DFT results

| Compound | Symmetry | Functional | Effective mass of electrons [mₑ] |
|---|---|---|---|
| mercuric fluorosilicate | No. 225 | HSE06 with spin-orbit coupling where it matters, over all directions | 0.60 |